{"compound": "FeCo2Pt", "space_group": "Pmmm", "system": "(110) surface, 4.2 Å film", "method": "PBEsol", "γ_surf [J/m²]": 2.13}